Calculated properties

HfIrSn in P-62m by PET-OMat-S (machine-learned potential) -> heat of formation -0.70 eV per atom
PbTe3 in P4/nmm by DFT-PBEsol -> heat of formation -0.13 eV per atom
C18H19F2FeN6O3S2 in Cc by rVV10 (remark: doubtful: the run may have ended in a false, metastable or unconverged electronic or spin state) -> heat of formation -0.27 eV per atom
Cr4Cd2CAs in P-3m1 by DFT-r2SCAN (remark: not the ground state; doubtful) -> heat of formation 0.42 eV per atom